{"formula": "electron-impact fragmentation of CClBrI2 gas into the cation CBrI2⁺ and the atomic anion Cl⁻", "xc": "CCSD(T)//ωB97X-D3(BJ)", "remark": "not checked against measurements", "thermochemical threshold at 0 K [eV]": 6.85}
{"formula": "diamond cubic elemental silicon", "sg": "Fd-3m, #227", "case": "substitutional Ga paired with a Si vacancy, charge -1, spin 1, about C3v symmetry, nucleus: Ga with 3 Si at 2.39 Å, part of the defect, 3.73 Å from the atom with the most spin", "xc": "HSE06", "net spin within the atom's Voronoi cell [electrons]": -0.013, "net s-electron spin within the atom's projector augmented-wave sphere [electrons]": -0.002, "p-projected spin magnetization within the atom's PAW sphere [electrons]": -0.012, "d-orbital spin population in the atom's PAW sphere [electrons]": 0.007}